Computed values

Calculations on the (Oᵢ + S_C) complex in 4H-silicon carbide (4H polytype, charge 0, on the C site with 4 Si at 1.89 Å, atom: Si with 1 O at 1.74 Å, 3 C at 1.88 to 1.94 Å and 1 S at 2.27 Å, 1.7 Å from the defect) with PBEsol ΔSCF on r²SCAN geometries (remark: such values missed their lab check; the frozen core may make Si's shifts 10 to 20% too large) yield a Si 2p binding energy shift with respect to the corresponding site in the pristine bulk of 0.32 eV and a Si 2p core-level shift with respect to the site-averaged pristine bulk value of 0.34 eV.
Calculations on CH3CHI adsorbed on Ru(0001) precovered with 1.9 chd per nm² (1.59 nm² cell, chd: 1,3-cyclohexadiene) with RPBE//rev-vdW-DF2 (remark: the same calculation in rev-vdW-DF2 missed its lab check on clean surfaces; an adsorbed state may be short-lived; the clean surface's cell may differ in width) yield a change in E_ads with respect to the pristine surface (positive = less strongly bound) of 0.28 eV.